At the DFT-r2SCAN level, the (001) surface plane of V₂Ti₂C₃ (C2/m) (14.8 Å thick film) shows a magnetization M of 0.1 μB/atom. At the DFT-PBEsol level, Ni₃Pd₃Co (Imm2) shows a magnetization M of 0.7 μB/atom. At the DFT-PBEsol level, Al₆Pt₂Fe₃Mn (I4mm) shows a magnetization M of 0.2 μB/atom. According to HISS, plutonium triiodide (Cmcm) has a magnetization M of 1.2 μB/atom. At the DFT-PBEsol level, Ni₄Co₂Fe₆Mn₃ (P1̄) (remark: doubtful) shows a magnetization M of 0.7 μB/atom. According to DFT-r2SCAN, Fe4Pt3Cu2 (C2/m) has a magnetization M of 1.5 μB/atom. According to DFT-PBEsol, Ga₂Co₄Mn₂C (I4/mmm) has a magnetization M of 0.8 μB/atom. At the DFT-r2SCAN level, ScVO3 (R-3) shows a magnetization M of 0.4 μB/atom. At the HSE12s level, the (100) surface plane of NiPtCo₂ (I4/mmm) (5.4 Å thick film) (remark: doubtful: the cells may be in different spin or electronic states, so their differences needn't come from the stated change) shows a magnetization M of 1.5 μB/atom. At the DFT-HSE06 level, VGe₃O₈ (Immm) shows a magnetization M of 0.1 μB/atom. According to DFT (LDA), the (112̄0) surface plane of NiRu₃Mo₂ (P6̄m2) (8.2 Å thick film) (remark: doubtful: the run may have ended in a false, metastable or unconverged electronic or spin state) has a magnetization M of 0.0 μB/atom. At the HISS level, the (110) surface plane of Cu₂LaF₆ (C2/m) (7.4 Å thick film) shows a magnetization M of 0.1 μB/atom. At the optPBE-vdW level, a film, in (0001) orientation, of Ni₂Fe₇ (roughly 7 Å in thickness, a {111} face of the cubic parent, outermost iron substituted with cobalt) shows a magnetization M of 2.0 μB/atom. At the HSEsol level, the (001) surface plane of InRuO₄ (P2/c) (7.8 Å thick film) (remark: not the ground state) shows a magnetization M of 0.3 μB/atom. At the DFT-PBEsol level, Ga₃CuEu (I4mm) (remark: not the ground state) shows a magnetization M of 1.4 μB/atom. According to optPBE-vdW, the (110) surface plane of ReRb₂Br₆ (Fm3̄m) (11.1 Å thick film) (remark: not the ground state) has a magnetization M of 0.3 μB/atom.